{"compound": "triclinic C20H12Br2N2", "space_group": "P-1, No. 2", "method": "r2SCAN+rVV10", "volume [Å³ per atom]": 11.0}